Calculated properties

Task: estimate the r²SCAN+rVV10 result for RbNi6In3Sb2 (P-3m1).
Answer: weighted surface energy of the Wulff shape 0.35 J/m^2, percentage of total facet area from the dominant form in the equilibrium morphology 74 %, flatness of the crystal's equilibrium form 5.54, elongation of the crystal's equilibrium form 1, particle sphericity from the Wulff construction 0.59 and energy of formation of a 5 nm nanocrystal -0.091 eV/atom

Q: What does r2SCAN give for KNaY2Zr2O8 (P-421m)?
A: The weighted surface energy of the Wulff shape is 0.60 J/m^2, the percentage of total facet area from the dominant form in the equilibrium morphology is 62 %, the flatness of the crystal's equilibrium form is 3.51, the elongation of the crystal's equilibrium form is 1, the particle sphericity from the Wulff construction is 0.71 and the energy of formation of a 5 nm nanocrystal is -3.233 eV/atom.

Task: estimate the PBEsol result for Nd3SbTe3 (P213).
Answer: weighted surface energy of the Wulff shape 0.72 J/m^2, flatness of the crystal's equilibrium form 1, elongation of the crystal's equilibrium form 1, particle sphericity from the Wulff construction 0.98 and energy of formation of a 5 nm nanocrystal -1.245 eV/atom

Task: estimate the r2SCAN result for KN16Si8TiW3 (P-6m2).
Answer: weighted surface energy of the Wulff shape 0.69 J/m^2, percentage of total facet area from the dominant form in the equilibrium morphology 79 %, flatness of the crystal's equilibrium form 7.87, elongation of the crystal's equilibrium form 1, particle sphericity from the Wulff construction 0.50 and energy of formation of a 5 nm nanocrystal -1.032 eV/atom

Q: What does r2SCAN give for BaSrSc8Ru6Sb2 (P4mm)?
A: The weighted surface energy of the Wulff shape is 0.61 J/m^2, the percentage of total facet area from the dominant form in the equilibrium morphology is 73 %, the flatness of the crystal's equilibrium form is 4.97, the elongation of the crystal's equilibrium form is 1, the particle sphericity from the Wulff construction is 0.62 and the energy of formation of a 5 nm nanocrystal is -0.607 eV/atom.

Q: What does r²SCAN+rVV10 give for CsMo2RbSb3Se3Tc3W (P21/m)?
A: The weighted surface energy of the Wulff shape is 0.36 J/m^2, the percentage of total facet area from the dominant form in the equilibrium morphology is 31 %, the flatness of the crystal's equilibrium form is 1.07, the elongation of the crystal's equilibrium form is 3.78, the particle sphericity from the Wulff construction is 0.75 and the energy of formation of a 5 nm nanocrystal is -0.374 eV/atom.

Task: estimate the r2SCAN result for Ti3Si4Se (I-4m2).
Answer: weighted surface energy of the Wulff shape 0.46 J/m^2, percentage of total facet area from the dominant form in the equilibrium morphology 80 %, flatness of the crystal's equilibrium form 7.98, elongation of the crystal's equilibrium form 1, particle sphericity from the Wulff construction 0.50 and energy of formation of a 5 nm nanocrystal -0.643 eV/atom

Q: What does LDA give for Pt (P63/mmc)?
A: The weighted surface energy of the Wulff shape is 2.06 J/m^2, the percentage of total facet area from the dominant form in the equilibrium morphology is 29 %, the flatness of the crystal's equilibrium form is 1.01, the elongation of the crystal's equilibrium form is 1, the particle sphericity from the Wulff construction is 0.94 and the energy of formation of a 5 nm nanocrystal is 0.276 eV/atom.
When Pt (phase not stated) is measured, the mean surface energy is 2.28 J/m² (at melting point).

Q: What does r²SCAN+rVV10 give for BaGa2Se4 (I422)?
A: The weighted surface energy of the Wulff shape is 0.46 J/m^2, the percentage of total facet area from the dominant form in the equilibrium morphology is 46 %, the flatness of the crystal's equilibrium form is 1, the elongation of the crystal's equilibrium form is 1.78, the particle sphericity from the Wulff construction is 0.89 and the energy of formation of a 5 nm nanocrystal is -1.156 eV/atom.

Q: What does rev-vdW-DF2 give for Nb3Se2Te4 (C2/m)?
A: The weighted surface energy of the Wulff shape is 0.44 J/m^2, the percentage of total facet area from the dominant form in the equilibrium morphology is 50 %, the flatness of the crystal's equilibrium form is 2.34, the elongation of the crystal's equilibrium form is 1.19, the particle sphericity from the Wulff construction is 0.79 and the energy of formation of a 5 nm nanocrystal is -0.503 eV/atom.

Task: estimate the r2SCAN result for Zr5As3O (P63/mcm).
Answer: weighted surface energy of the Wulff shape 1.33 J/m^2, percentage of total facet area from the dominant form in the equilibrium morphology 49 %, flatness of the crystal's equilibrium form 1.24, elongation of the crystal's equilibrium form 1, particle sphericity from the Wulff construction 0.95 and energy of formation of a 5 nm nanocrystal -1.350 eV/atom

Task: estimate the r2SCAN result for SrNbO3 (Cmcm).
Answer: weighted surface energy of the Wulff shape 1.02 J/m^2, percentage of total facet area from the dominant form in the equilibrium morphology 35 %, flatness of the crystal's equilibrium form 1.18, elongation of the crystal's equilibrium form 1.05, particle sphericity from the Wulff construction 0.90 and energy of formation of a 5 nm nanocrystal -2.890 eV/atom

Q: What does r2SCAN give for Ba2Gd2W6Si6C3I (P4/mmm)?
A: The weighted surface energy of the Wulff shape is 0.51 J/m^2, the percentage of total facet area from the dominant form in the equilibrium morphology is 77 %, the flatness of the crystal's equilibrium form is 6.41, the elongation of the crystal's equilibrium form is 1, the particle sphericity from the Wulff construction is 0.55 and the energy of formation of a 5 nm nanocrystal is -0.323 eV/atom.

Q: What does r2SCAN give for LaNiSi (I41md)?
A: The weighted surface energy of the Wulff shape is 1.19 J/m^2, the flatness of the crystal's equilibrium form is 1, the elongation of the crystal's equilibrium form is 1.1, the particle sphericity from the Wulff construction is 0.94 and the energy of formation of a 5 nm nanocrystal is -0.541 eV/atom.

Q: What does r2SCAN give for Pd3RhSi2 (Pn-3m)?
A: The weighted surface energy of the Wulff shape is 1.50 J/m^2, the percentage of total facet area from the dominant form in the equilibrium morphology is 63 %, the flatness of the crystal's equilibrium form is 1, the elongation of the crystal's equilibrium form is 1, the particle sphericity from the Wulff construction is 0.93 and the energy of formation of a 5 nm nanocrystal is -0.544 eV/atom.

Task: estimate the r2SCAN result for K2O5Si2 (Ibam).
Answer: weighted surface energy of the Wulff shape 0.57 J/m^2, percentage of total facet area from the dominant form in the equilibrium morphology 54 %, flatness of the crystal's equilibrium form 1.05, elongation of the crystal's equilibrium form 2.49, particle sphericity from the Wulff construction 0.82 and energy of formation of a 5 nm nanocrystal -2.613 eV/atom